DFT results

1. Mg2ZnO3 (No. 164), (0001) plane strained biaxially by +1%: PBE0@PBE calculated smallest direct gap 4.892 eV
2. SrCaF4 (No. 166), (0001) plane strained biaxially by +1.5%: DFT (PBEsol) elastic strain energy 2.447 meV atom⁻¹, ⟨σ_∥⟩ (tension positive) 1.775 GPa
3. PtLiAu2 (No. 10): DFT (PBEsol) density 15.93 g/cm3, mean NN distance 2.728 Å, lattice constant a 4.901 Å, unit-cell edge length b 2.788 Å, lattice constant c 13.64 Å, conventional unit cell angle β 91.63 °
4. Hf3ZrS8 (P2/m), on the lattice of Hf3TiS8: DFT (PBE) hole effective mass m_h* harmonically averaged over directions 0.567 m₀
5. In4Se3S (No. 160), (0001) plane strained biaxially by -2.4%: PBE+D3(BJ) conduction-band effective mass 0.10 m₀
6. TaWCN (No. 123): DFT (PBEsol) density 15.54 g/cm3, mean NN distance 2.163 Å, lattice constant a 3.106 Å, lattice constant c 4.327 Å, mean distance between the tungsten site and the 6 closest atoms 2.185 Å
7. ScSbSeTe2 (No. 8): DFT-LDA (remark: doubtful) conduction-band effective mass 0.70 m₀
8. CoPd (Pm-3m): r2SCAN meta-GGA net spin moment 1.19 Bohr magnetons per atom [experiment: CoPd (Fm-3m): saturation moment per atom = 1.16 μB (extrapolated to 0 K and infinite field, magnetic induction)]
9. HfZrV2Si4 (No. 25), using the HfZrTi2Si4 cell parameters: DFT (PBE) calculated bandgap energy 0.00 eV
10. AgBS2 (No. 160): DFT (PBE) density 4.537 g/cm3, mean NN distance 2.015 Å, lattice constant a 3.404 Å, lattice constant c 20.00 Å, mean distance between the silver site and the 4 closest atoms 2.530 Å
11. LaYTe3 (P3m1): MACE-MPA-0 (machine-learned potential) (remark: without LO-TO splitting) ω_max(Γ) 146 1/cm
12. Ca3F2Br4 (I4/mmm): DFT (PBE) density 2.545 g/cm3, mean NN distance 2.519 Å, lattice constant a 8.504 Å, lattice constant c 8.622 Å, first-shell ⟨d⟩ at the Ca site 2.483 Å